otherwise H-covered 4H-SiC(0001) with bilayer steps, reaction N2(g) → N2* (addition to dangling bonds; one N atom bonds to each site) at an atom of a step's edge and a top atom bonded to it (bare C and bare Si), 2.62 nm² cell by ωB97M-V//r²SCAN+rVV10 (remark: r2SCAN+rVV10 missed its lab check on barriers) => activation energy from the adsorbed state 1.55 eV, ΔETS with reactants at infinite separation as reference 1.30 eV, ΔE‡_rev 0.21 eV, overall energy barrier (largest rise from any state to a later one) 1.55 eV
a-InGaZnO4 at a low density of 5.24 g/cm³, Zn atom (neighbours O at 1.89, 1.92 and 1.92 Å; H at 1.68 Å; nearest metal Ga at 2.82 Å; 1.68 Å from the defect) at an O vacancy holding two H (charge +1; as two H on metals; the missing O was bonded to 2 In and 2 Zn; nearest metals In at 2.0 Å, In at 2.2 Å, Zn at 2.2 Å, Zn at 2.3 Å and Ga at 3.4 Å) by r²SCAN (remark: a learned potential made the glass; the isotropic part lacks core polarization; this form is never the stable one in HSE06) => isotropic ⁶⁷Zn hyperfine coupling constant -42.1 MHz, smallest-magnitude principal component of the zinc-67 hyperfine interaction -26.3 MHz, zinc-67 principal hyperfine parameter A of intermediate magnitude -36.7 MHz, largest-magnitude principal value of the ⁶⁷Zn hyperfine tensor -63.4 MHz
bare Co(0001) surface, H2O adsorbed on a full inhibitor layer of bis(dimethylamino)dimethylsilane (bound by SiMe2(NMe2)2 → SiC6H17N2* + ½ H2; 0.7 per nm²), slab cell with a surface area of 1.47 nm² by r²SCAN+rVV10 => Δμ per cell on adsorption (positive for positive end outward) 0.13 e Å, ΔΦ_ads -0.16 eV, ZPE correction to E_ads 0.07 eV, adsorption entropy ΔS_ads at 250 °C and 1 bar, harmonic approximation -124 J/(mol K)
Al-doped rutile TiO2 with 2 Al replacing Ti and 1 O vacancy per 8 formula units, coherent epitaxial (101) film on MoO2, most stable of the arrangements tested, P1 structure, in the ideal rutile frame by r²SCAN+rVV10 (remark: not checked against measurements; undoped rutile TiO2 comes out much too soft; includes local shifts around the defects) => average polar displacement of Ti along a 0.080 Å, polar displacement parallel to b averaged over titanium sites 0.083 Å, average polar displacement of Ti along c 0.042 Å
gaseous MoCl2(OMe), name: dichloro(methoxo)molybdenum by binary-encounter-Bethe (BEB) theory on Hartree-Fock orbitals with an ωB97M-V threshold (remark: not checked against measurements; Hartree-Fock's electronic state may differ from DFT's) => total electron impact ionisation cross-section at 10 eV 0.0927 Å², total electron impact ionisation cross-section at 12 eV 0.301 Å², total electron impact ionisation cross-section at 15 eV 1.65 Å², total electron impact ionisation cross-section at 20 eV 4.89 Å², total electron impact ionisation cross-section at 30 eV 9.46 Å², total electron impact ionisation cross-section at 50 eV 13.3 Å²
Pt2B [P63/mmc], r2SCAN structure by r²SCAN with spin–orbit coupling + Boltzmann transport with a constant mean free path (remark: the same calculation in r2SCAN missed its lab check; the lattice has imaginary phonons at 295 K in one or more functionals) => 295 K ordinary Hall coeff. (low field, B along a, − for electrons, + for holes) 1.79 ×10⁻¹⁰ m³/C, normal Hall coefficient at 295 K in a weak magnetic field parallel to c (negative for n-type conduction) 0.416 ×10⁻¹⁰ m³/C, ordinary ⟨RH⟩ (295 K, B → 0, orientation average) 1.33 ×10⁻¹⁰ m³/C
sublimation Cu2(C10H19N2)2(s) → Cu2(C10H19N2)2(g) (C10H19N2 has SMILES CC(C)(C)N=C1CCC(C)(C)[N-]1), molecular crystal, space group P21/c, Z = 2 in the primitive cell by rev-vdW-DF2 (remark: this method missed its lab check on differences between like compounds; this functional's sublimation energies depend on the pseudopotentials) => electronic sublimation energy (no vibrational corrections) 155.4 kJ/mol, enthalpy of sublimation at 298 K 152.4 kJ/mol, E(unrelaxed isolated molecule) − E(crystal per molecule) 157.5 kJ/mol, monomer relaxation energy E(optimized) − E(crystal geometry) -2.2 kJ/mol
the gas-phase ion-pair formation e⁻ + AgCl(PMe3) → Ag(PMe3)⁺ + Cl⁻ + e⁻ by PBE0-D3(BJ)//ωB97X-D3(BJ) (remark: not checked against measurements) => thermochemical threshold Eth(0 K) 6.09 eV
the gas-phase dissociation AlBr3(py)⁺ → AlBr3 + pyridine⁺, py: pyridine by ωB97M-V//ωB97X-D3(BJ) (remark: not checked against measurements) => energy change on dissociation at 0 K 1.80 eV
Ga0.75Sc0.25N (wurtzite), B content 2.08% of cation sites, no applied stress, one SQS realization with cell contents Ga35Sc12BN48 by r²SCAN+rVV10 => mean in-plane Born effective charge of Ga (plane normal to c) 2.68 e, mean Z*zz of Ga (z ∥ c) 2.79 e, mean in-plane Born effective charge of Sc (plane normal to c) 3.04 e, mean Z*zz of Sc (z ∥ c) 3.31 e, mean in-plane Born effective charge of B (plane normal to c) 2.58 e, mean Z*zz of B (z ∥ c) 2.48 e
amorphous Al2O3 with 7.2 OH per nm², reaction Ru(chd)(CO)3 → Ru(chd)(CO)2* + CO (Ru(chd)(CO)3 = tricarbonyl(1,3-cyclohexadiene)ruthenium), 1.11 nm² cell, gas at 10 Pa by transition-state theory on rev-vdW-DF2//r²SCAN+rVV10 (remark: this method missed its lab check on sticking probabilities; one patch of a glass that a learned potential made; other bonds change too; the slab has a lower form) => log10 of the net turnover frequency in s⁻¹ at 150 °C, neglecting competing reactions -10.1, log10 of the net turnover frequency in s⁻¹ at 250 °C, neglecting competing reactions -8.4, log10 of the net turnover frequency in s⁻¹ at 350 °C, neglecting competing reactions -7.2, log10 of the net turnover frequency in s⁻¹ at 450 °C, neglecting competing reactions -6.3
the transition state for diffusion of N into the Ir(111) surface, the most weakly bound atom of an adsorbed layer of 10.3 N atoms/nm² (6 per cell), with the others left on the surface, between its most stable site up to 2.15 Å deep and that 2.15 to 4.3 Å deep by rev-vdW-DF2 => maximum displacement of a substrate atom due to all N atoms in the supercell 1.08 Å, host deformation energy E_def (per cell, all N atoms combined) 5.52 eV